Experiment gives NbFeSb (F-43m) a = 5.95 Å (half-Heusler). NbFeSb [F-43m] was studied in r²SCAN, where its a equals 5.924 Å. Within r²SCAN, the (100) Al<sub>2</sub>NiCo surface [P2<sub>1</sub>] (4.6 Å thin film) (remark: doubtful: it includes the strain energy of another functional's geometry) is found to have an E<sub>surf</sub> of 2.05 J/m^2. Within PBEsol, the (11-20) BeMgO<sub>2</sub> surface [P3m1] (4.5 Å thin film) is found to have an electron affinity χ of 2.15 eV. Within r²SCAN, the (010) SnSiO<sub>4</sub> surface [Cmmm] (6.4 Å thin film) is found to have an electron affinity χ of 5.54 eV. the (110) NiSiAs surface [F-43m] (5.9 Å thin film) was studied in r²SCAN (remark: doubtful: it includes the strain energy of another functional's geometry), where its E<sub>surf</sub> equals 0.53 J/m^2. Measurements on Co (Fm-3m) find a = 3.55 Å (fcc (β), 293 K). Co [Fm-3m] was studied in PBEsol, where its a equals 3.462 Å. Within PBEsol, In<sub>6</sub>Au<sub>3</sub>Cu<sub>2</sub>Co [P2/m] is found to have a theoretical VBM–CBM gap of 0.00 eV. the (010) GaAl<sub>2</sub>InAs<sub>3</sub>Sb surface [Cm] (4.2 Å thin film) was studied in LDA, where its electron affinity χ equals 3.76 eV. the (010) hafnium titanate surface [Pc] (15.8 Å thin film) was studied in PBEsol (remark: doubtful: the cells may differ in a second way, such as a distortion that only some of them made, so their differences needn't come from the stated change), where its average nearest-neighbour interatomic distance equals 1.901 Å and its minimum nearest-neighbour distance equals 1.824 Å. Within PBE+D3(BJ), Zr2Mo2S7Br [Cm] (far pair) (remark: doubtful) is found to have a DOS within ~0.4 eV of E<sub>F</sub> of 0.363 states/eV per atom. Mn incorporated on the Ti sublattice (Mn<sub>Ti</sub>) in MoTiN<sub>2</sub> [P6<sub>3</sub>/mmc] (substitution level 1/8) was studied in PBEsol (remark: doubtful), where its DOS within ~0.4 eV of E<sub>F</sub> equals 0.408 states/eV per atom. the (010) TiHfN surface [Cmmm] (11.3 Å thin film) was studied in PBE, where its work function equals 3.58 eV. In the lab, GeO2 (P3221) shows a band gap of 6.6 eV (hexagonal, quartz type). α-quartz GeO2 [P3221] was studied in PBEsol+D3(BJ), where its theoretical maximum gap around the Fermi energy equals 3.263 eV and its theoretical E<sub>gap</sub> (HOMO-LUMO) equals 3.263 eV. Cu<sub>2</sub>AgNi [I-4m2] was studied in PET-OMat-S (machine-learned potential), where its incompressibility equals 142 GPa. Within PBE, the (010) surface of FeAsS [P21/c] (11.2 Å film) (remark: doubtful) is found to have an electron affinity χ of 4.67 eV. Within PBE, Ge incorporated on the B sublattice (Ge<sub>B</sub>) in β-lutetium borate (substitution level 1/6) is found to have an a of 4.992 Å, a cell length c of 16.19 Å, a mean dopant-site bond length (CN = 3) of 1.805 Å and a volumetric strain based on volume per atom of 2.835 %. Within r²SCAN+rVV10, N substituting for C (next to 3 Si and 1 W) in WSiC2 [P3m1] (1 in 16) is found to have a DOS within ~0.4 eV of E<sub>F</sub> of 0.310 states/eV per atom. Ni<sub>4</sub>CdZnO<sub>8</sub> [F-43m] was studied in LDA, where its formation energy from the elements equals -1.20 eV/atom. Within r²SCAN, Al<sub>12</sub>AgCuAu<sub>2</sub>La<sub>4</sub> [I4mm] (remark: doubtful: it includes the strain energy of another functional's geometry) is found to have a mixing enthalpy with respect to P4mm La<sub>2</sub>AuAgAl<sub>6</sub> and P4mm La<sub>2</sub>AuCuAl<sub>6</sub> of -1.255 meV atom⁻¹. Within PBEsol, Zn<sub>6</sub>AsP<sub>2</sub>Br<sub>3</sub> [P2] is found to have a crystal density of 4.991 g/cc, an average nearest-neighbour interatomic distance of 2.364 Å, an a of 6.916 Å, a b lattice parameter of 4.003 Å, a cell length c of 9.240 Å and a lattice angle β of the conventional cell of 90.65 deg. Within PBE, the (11-20) SnCdSb<sub>2</sub> surface [R3m] (4.7 Å thin film) is found to have an average nearest-neighbour interatomic distance of 2.788 Å, a film thickness (nucleus to nucleus) of 3.371 Å and a minimum nearest-neighbour distance of 2.775 Å. the (111) diiridium phosphide surface [Fm-3m] (19.4 Å thin film) was studied in LDA, where its work function equals 5.33 eV. A 2D form of Ga<sub>2</sub>PbGeTe<sub>2</sub> [C2/m] (1-layer) was studied in r²SCAN+D3(BJ), where its average nearest-neighbour interatomic distance equals 2.594 Å, its geometric thickness (center to center of the outermost atoms) equals 8.559 Å, its a equals 4.224 Å and its b lattice parameter equals 7.333 Å. Within PET-OMat-S (machine-learned potential), the (0001) Mo<sub>3</sub>W surface [R-3m] (5.5 Å thin film) is found to have an E<sub>surf</sub> of 3.03 J/m^2.